| Compound | Symmetry | Case | Theory | Calculated E$_g$ (direct) [eV] | experiment |
|---|---|---|---|---|---|
| 6H-SiC | P6$_3$mc | - | hybrid DFT (HSE06) | 4.168 | SiC (cubic, F-43m): smallest direct gap 6.0 eV (300 K) |
| InGaAl4N6 (indium gallium aluminum nitride) | #8 | -2.25% axial strain along [010] at fixed cross-section | DFT (PBEsol) | 2.353 | - |
| InGaO3 | R32 | +3% biaxial strain in the (10-10) plane, other dimensions held | HSE06@PBE | 2.795 | unstrained InGaO3 (β-Ga2O3 type, C2/m): band gap 3.3 eV (approximate) |
| CdHgZnS$_3$ | P3m1 | -2.4% equibiaxial strain in (0001) | PBE+U | 0.496 | - |